First-principles data

## amorphous SiO2 surface carrying 4.1 × 10¹⁴ OH/cm², band of the O-H stretch of hydrogen-bonded OH bonded to Si (one mode per cell) at the reacting site after the step O-H* + O-Si(nPr)Cl2* → (O)2Si(nPr)Cl* + HCl (earlier: Si(nPr)Cl3 binds at O-H and loses Cl as HCl), cell area 1.5 nm²
rev-vdW-DF2 results
remark: such values missed their lab check in r2SCAN+rVV10; one small patch, and a learned potential made the glass; the product may have lower forms
wave number (harmonic): 3497 1/cm

## (0001) face of beta-Si3N4 carrying 6.0 NH2 sites and 6.0 NH sites per nm², band of the Si-N stretch of NH2 bonded to Si (mixed with the motion of the slab's own bonds; rock of NH2 bonded to Si; 7 modes per cell) at the reacting site after the step N-MoF5* + N2H4 → N-MoF4(NHNH2)* + HF (earlier: MoF6 binds at N-H and loses F as HF; one surface proton had also moved), cell area 1.5 nm²
GGA-PBEsol results
remark: such values missed their lab check in r2SCAN+rVV10; the product may have lower forms
intensity-weighted average harmonic wavenumber: 856 1/cm